First-principles data

polar orthorhombic (Pca21) ZrO2 with Y on 6.25% of the cation sites and compensating vacancies on 1.56% of the O sites, (111) film at 0% biaxial strain, one quasi-random Zr30Y2O63 cell by r²SCAN+rVV10 -> Z*(Y), mean 3.99 e, Z*(Zr), mean 5.34 e, Z*(O), mean -2.67 e